First-principles data

AlCdAgTe<sub>3</sub> [Cm], (001)-plane biaxial strain: -0.8%
functional: LDA
mean electron mass: 0.07 m_e

GaCuSiTe<sub>4</sub> [I-4], using the CuInSiTe<sub>4</sub> cell parameters
functional: mTASK
mean electron mass: 0.26 m_e

ordered Cd<sub>0.75</sub>Hg<sub>0.25</sub>Se [Pmm2]
functional: r2SCAN
mean electron mass: 0.06 m_e

Al<sub>5</sub>As<sub>3</sub>Se<sub>3</sub> [Pmm2], under an applied pressure of 1.5 GPa
functional: SCAN+rVV10
remark: doubtful
mean electron mass: 0.33 m_e

SnPbSSe [Pmm2]
functional: r2SCAN+rVV10
mean electron mass: 0.22 m_e

Ag<sub>2</sub>BaC<sub>2</sub>O<sub>6</sub> [P-3], using the PbAg<sub>2</sub>C<sub>2</sub>O<sub>6</sub> cell parameters
functional: r2SCAN
mean electron mass: 0.69 m_e

SnIn<sub>2</sub>MgAs<sub>4</sub> [P1]
functional: r2SCAN
mean electron mass: 0.03 m_e

Bi<sub>2</sub>ThLi<sub>2</sub> [P-3m1], under an applied pressure of 1 GPa
functional: HSE06
mean electron mass: 0.32 m_e

TlAgNa<sub>2</sub>F<sub>6</sub> [R3], (11-20)-plane biaxial strain: -2%
functional: r2SCAN
mean electron mass: 0.61 m_e

ZnSiO<sub>3</sub> [R-3c]
functional: PBEsol
mean electron mass: 0.32 m_e

TiAu<sub>3</sub>NaTe<sub>4</sub> [P-43m]
functional: rMS-RPBEl
mean electron mass: 0.25 m_e

monoclinic HfO<sub>2</sub>, [010]–[001] shear strain: +1.5%
functional: rSCAN
mean electron mass: 1.46 m_e

Ba2Lu2O5 [Ima2], -0.75% biaxial strain in the (100) plane
functional: r2SCAN
mean electron mass: 0.53 m_e

YScGaN3 [Imm2], at 5 GPa
functional: LAK
mean electron mass: 0.41 m_e

C<sub>4</sub>H<sub>12</sub>Sb<sub>10</sub>S<sub>8</sub> [P-1], under an applied pressure of 2 GPa
functional: r2SCAN+rVV10
mean electron mass: 0.75 m_e

Al4InGaP4As2 [Cm]
functional: SCAN
mean electron mass: 0.33 m_e

PbCO3 [Pmmn]
functional: TASK
mean electron mass: 1.64 m_e

C4H9N [P21/c], +6.75% shear strain between [100] and [010]
functional: rev-vdW-DF2
remark: doubtful: the cell may not be fully relaxed
mean electron mass: 2.29 m_e

C<sub>4</sub>H<sub>8</sub>N<sub>2</sub>S<sub>2</sub> [C2/c], under an applied pressure of 4 GPa
functional: HSE06+D3
mean electron mass: 1.65 m_e

GaInSSe [Pmn2<sub>1</sub>], (001)-plane biaxial strain: +1%
functional: PBEsol
remark: doubtful: it relaxed to a cell whose proportions differ from the given one's by over 8%
mean electron mass: 0.22 m_e

V<sub>2</sub>LiNaSe<sub>3</sub>S [C2/m], biaxially strained by +3% in the (001) plane, cell otherwise fixed
functional: r2SCAN
remark: doubtful: the gap is so narrow that the bands may be inverted
mean electron mass: 0.89 m_e

chalcopyrite ZnSiAs2 [I-42d], +3.6% uniaxial strain along [001]
functional: r2SCAN
mean electron mass: 0.32 m_e

C<sub>4</sub>H<sub>10</sub>F<sub>4</sub>GeS<sub>2</sub> [P2<sub>1</sub>/c], under an applied pressure of 6 GPa
functional: HSE06+D3(BJ)
mean electron mass: 1.53 m_e

CdPb<sub>3</sub>SSe<sub>3</sub> [Imm2], uniaxial strain ε = +2% along [100]
functional: PBEsol
mean electron mass: 0.17 m_e

K<sub>2</sub>Se<sub>5</sub> [C2/m], under an applied pressure of 1 GPa
functional: PBEsol
mean electron mass: 0.21 m_e

AlNiTlF<sub>6</sub> [P312], (0001)-plane biaxial strain: +1.2%
functional: HSE06
mean electron mass: 4.43 m_e

ordered Cs<sub>1.5</sub>Rb<sub>0.5</sub>Se [P-4m2]
functional: r2SCAN
mean electron mass: 0.34 m_e

GaB<sub>3</sub>NPAs<sub>2</sub> [Cm]
functional: PBEsol+D3(BJ)
mean electron mass: 0.50 m_e

Zr<sub>2</sub>CaSrO<sub>6</sub> [P4/mmm]
functional: mTASK
mean electron mass: 0.54 m_e

C8H4As2 [P21/c]
functional: LDA
remark: doubtful
mean electron mass: 1.68 m_e

CO2 [R-3c], at 0.5 GPa
functional: LDA
mean electron mass: 0.73 m_e

TaLi<sub>3</sub>O<sub>4</sub> [Pmn2<sub>1</sub>], under an applied pressure of 5 GPa
functional: PBEsol
mean electron mass: 1.02 m_e